DFT results

With r2SCAN meta-GGA, we obtain for a Zn atom (bonded to 4 O at 1.88 to 2.09 Å) in amorphous InGaZnO$_{4}$ quenched at 3 K/ps (sample 7, generated by quenching, no defect introduced) (remark: such values missed their lab check; a learned potential made the glass) a quadrupole coupling C_Q of ⁶⁷Zn of 23.2 MHz and a field-gradient asymmetry η of 0.65.